hybrid DFT (HSE06) run on tetragonal CsBaSb (P4/nmm) finished: V/N = 53 Å^3/atom